First-principles data

When chalcopyrite ZnSiAs2 (I-42d) (temperature: 300, carriers: electrons, doping: 19) is calculated with DFT-r2SCAN, the ratio of the maximum n-type power factor along the best axis to the worst-axis power factor at the same carrier concentration (AMSET, 300 K) is 1.3, the peak dimensionless figure of merit for electron carriers at 300 K with an assumed phonon thermal conductivity κ_ph is 0.73, the conduction-band deformation potential is 2.6 eV, the electronic relative permittivity ε_el provided to AMSET is 11.0, the total (electronic + ionic) dielectric constant passed to AMSET is 12.6 and the effective POP energy is 35 meV. We ran DFT-r2SCAN on calcite-type ScBO3 (temperature: 300, carriers: electrons, doping: 19) and found that its ratio of the maximum n-type power factor along the best axis to the worst-axis power factor at the same carrier concentration (AMSET, 300 K) is 1.0, its peak dimensionless figure of merit for electron carriers at 300 K with an assumed phonon thermal conductivity κ_ph is 0.40, its conduction-band deformation potential is 3.4 eV, its electronic relative permittivity ε_el provided to AMSET is 3.6, its total (electronic + ionic) dielectric constant passed to AMSET is 13.1 and its effective POP energy is 69 meV.